DFT results

BaO₆SrTi₂ (space group I4mm), Fe_{Ti} center, 1 in every 6 substituted by DFT (PBEsol) → cell length a 5.535 angstrom, lattice parameter c 7.819 angstrom, average bond length at the dopant site (6 nearest neighbors) 1.914 angstrom, per-atom volume change ΔV/V0 -2.187 %
Li₁₆N₈Nb₂O (space group R-3), Na_{Li} center (next to 5 Li and 4 N), 1 in every 16 substituted by DFT (PBE) → cell length a 6.009 angstrom, lattice parameter c 25.82 angstrom, average bond length at the dopant site (9 nearest neighbors) 2.463 angstrom, per-atom volume change ΔV/V0 4.099 %
rock-salt SrSe (space group Fm-3m), S substituting for Se, 1 in 16 by DFT (r2SCAN) → cell length a 6.263 angstrom, average bond length at the dopant site (6 nearest neighbors) 3.085 angstrom, per-atom volume change ΔV/V0 -0.739 %
cubic diamond (C), N_{C} center, 1 in every 32 substituted by DFT (PBE) → cell length a 3.578 angstrom, average bond length at the dopant site (4 nearest neighbors) 1.603 angstrom, per-atom volume change ΔV/V0 0.583 %